First-principles data

With r2SCAN+rVV10//rev-vdW-DF2, we obtain for the O-transfer step from adsorbed O3 to the Ir(111) surface, O3* → O2* + O* (remark: the same calculation in rev-vdW-DF2 missed its lab check; it probably has a faster way to split; no saddle, as the path falls straight to the products; the top lies below the separated reactants or products) a forward barrier on the proposed reaction coordinate, measured from the adsorbed reactant of -0.04 eV and an apparent barrier along the proposed path, referenced to the gas-phase reactant of -3.11 eV. Calculations on the complex formed by a substitutional aluminum impurity at the silicon site and a nitrogen vacancy defect in β-trisilicon tetranitride (space group No. 176) (most stable geometry for each charge state) with DFT-HSE06 (remark: not checked against measurements) yield a trap level E_t − E_v (0/2+) of 0.94 eV, a rate of change with pressure of E_T − E_V for the (+2/0) level of -31 meV/GPa and a pressure derivative of the (+2/0) level depth below the conduction-band minimum of 45 meV/GPa. With scalar-relativistic r2SCAN, we obtain for an isolated pair of neutral S and Br atoms (lowest electronic state found, relative to the separate atoms) (remark: not checked against measurements) an E_int at R = 1.1 Å of 68.90 eV, an E_int at R = 1.2 Å of 43.67 eV, an E_int at R = 1.3 Å of 26.69 eV, an E_int at R = 1.4 Å of 15.48 eV, an E_int at R = 1.5 Å of 8.194 eV and an E_int at R = 1.6 Å of 3.543 eV. With r2SCAN+rVV10, we obtain for the reaction SiH2Cl2(g) → SiH2Cl* + Cl* (dissociative adsorption; SiH2Cl goes to the Ge atom and Cl to the Si atom) at two bonded surface atoms (bare Si and bare Ge) on Si(110) surface with all other surface sites capped by H (surface cell area 1.25 nm²) (remark: this method missed its lab check on barriers) an E_a from the adsorbed state of 0.15 eV, a TS energy vs. separated reactants of -0.22 eV, an activation energy for the back reaction of 1.83 eV and an E_a,overall (largest energy increase from any state to a later one) of 0.15 eV. With rev-vdW-DF2, we obtain for *CH3NC(CH2)O + *O → *CH3NC(CH)O + *OH on Ru(10-11) (remark: not checked against measurements) a reaction energy with each species adsorbed separately of 0.46 eV. With ωB97X-D3(BJ), we obtain for gaseous Se(SH) (name: (sulfanyl)selenium) a Se Hirshfeld charge of -0.06 e, a total Hirshfeld charge of the mercapto group of 0.06 e, a Hirshfeld spin density on Se of 0.74 and a Hirshfeld spin population on the sulfanyl ligand of 0.25. Calculations on the acidic hydrolysis of Si(NH2)3-OSiH3 (a SiON cluster model) at the Si-O bond by H3O⁺ in aqueous solution (3 additional explicit H₂O, etchant at 1 mol L⁻¹, associative reaction path) with ωB97M-V/SMD//B3LYP-D4 (remark: this method missed its lab check; probably overstates the barrier, as another protonated group would leave first) yield a gas-phase electronic term ΔE‡_gas of the Gibbs energy of activation at 25 °C of 96.5 kJ mol⁻¹, a solvation contribution to the Gibbs free energy of activation (implicit solvent, 25 °C) of 7.1 kJ mol⁻¹, a zero-point vibrational energy (ZPVE) contribution to the Gibbs energy of activation at 25 °C of -5.6 kJ mol⁻¹, a thermal contribution to the activation enthalpy (excluding zero-point energy) at 25 °C of -3.3 kJ mol⁻¹ and an entropic barrier −TΔS‡ at 25 °C of 8.9 kJ mol⁻¹. Calculations on the encounter complex of RhCl(CO)2 and SiH2Cl2 en route to the oxidative-addition product RhH(SiHCl2)Cl(CO)2 in the gas phase (calculated as a singlet) with ωB97M-V//ωB97X-D3(BJ) (remark: not checked against measurements) yield an enthalpy at 298 K with respect to the infinitely separated reactants of -77.4 kJ mol⁻¹. Calculations on the complex formed by a substitutional aluminum impurity at the silicon site and a substitutional germanium impurity at the silicon site in quartz (silicon dioxide) (space group No. 154) (charge 0, spin 1/2, about C1 symmetry, nucleus: O with 1 Si at 1.60 Å and 1 Al at 1.71 Å, 2.63 Å from the atom with the most spin) with PBEsol on HSE06 geometries (remark: HSE06, which gave the structure, may spread the hole too far; the sign means little, as η is near 1) yield a ¹⁷O quadrupole coupling constant of 3.36 MHz. Calculations on the reaction MoCl5 → MoCl4* + Cl* at a full inhibitor layer of ethanol (bound by EtOH → C2H5O* + ½ H2; 4.2 per nm²), less one molecule per cell, on clean Pt(111) surface (1.67 nm² surface unit cell) with r2SCAN+rVV10 (remark: not checked against measurements; the inhibitors move aside, over an unknown barrier) yield a ΔE_r for forming the adsorbed products from the non-interacting reactants of -1.77 eV. Calculations on an isolated neutral B–Zr atom pair (lowest-energy spin-unrestricted solution found) with scalar-relativistic r2SCAN yield a N↑ − N↓ at 0.4 Å separation of 1, a N↑ − N↓ at 0.45 Å separation of 1, a N↑ − N↓ at 0.5 Å separation of 1, a N↑ − N↓ at 0.6 Å separation of 1, a N↑ − N↓ at 0.7 Å separation of 1 and a N↑ − N↓ at 0.8 Å separation of 1. With r2SCAN+rVV10, we obtain for Hf-substituted anatase TiO2 (1 Hf on Ti sites per 8 formula units) (epitaxial (101) film at 0% misfit strain, P-42m symmetry, axes referred to the undistorted anatase cell) (remark: not checked against measurements) a unit-cell edge length a of 3.800 Å, a b-axis length of 3.800 Å, a c-axis length of 9.676 Å and a V/Z of 34.92 Å3.